compound & case & method & remark & result \\
\hline
SiO$_2$(101) (α-cristobalite, single SiOH: 4.9 nm⁻²) & surface O atom (bonded to Si, and to Sn of the adsorbate; level with the adsorbate-free surface's top heavy atom) beside reacted Sn(iPr)(NMe2)3 (turned into C9H27N3Sn (with H2 from the slab, on O)), coverage 0.61 per nm² & HSE06 ΔSCF on r2SCAN+rVV10 geometries & its lab check passed, but had no case like this; other products may be lower & O 1s XPS peak position on a binding-energy scale zeroed at the adsorbate-free surface's vacuum level and calibrated with one measured line 536.27 eV; ΔBE(O 1s) vs. the substrate peak -1.68 eV \\
hydroxylated m-HfO$_2$($\bar{1}$11) slab with 2.3 singly coordinated and 2.3 bridge-bonded OH groups per nm² of surface & surface O atom (bonded to Hf, and to Hf of the adsorbate; level with the adsorbate-free surface's top heavy atom) beside the adsorbed product of the step (O)2Hf(C5H5)(NMe2)* + H2O → (O)2Hf(C5H5)(OH)* + HNMe2 (earlier: HfCp(NMe2)3 binds at O-H and loses NMe2 as HNMe2, then the grafted group loses NMe2 as HNMe2 to another O-H), coverage 0.76 per nm² & HSE06 ΔSCF on r2SCAN+rVV10 geometries & its lab check passed, but had no case like this; the product may have lower forms & O 1s XPS peak position on a binding-energy scale zeroed at the adsorbate-free surface's vacuum level and calibrated with one measured line 534.40 eV; ΔBE(O 1s) vs. the substrate peak -0.80 eV \\
a-Al$_2$O$_3$ (7.2 OH/nm²) & surface O atom (bonded to H and 2 Al, and to Hf of the adsorbate; donating an H bond to O; 1.3 Å below the adsorbate-free surface's top heavy atom) beside intact adsorbed HfI4, coverage 0.90 per nm² & r2SCAN ΔSCF on r2SCAN+rVV10 geometries & its lab check passed, but had no case like this; one small patch, and a learned potential made the glass; the surface is metastable, as it has a lower form; a bond of the surface opens & O 1s XPS peak position on a binding-energy scale zeroed at the adsorbate-free surface's vacuum level and calibrated with one measured line 537.19 eV; ΔBE(O 1s) vs. the substrate peak 1.16 eV; O 1s core-level shift excluding final-state screening, relative to the same line of the substrate 1.18 eV; O 1s core-level shift from the substrate line (final-state part only) -0.02 eV \\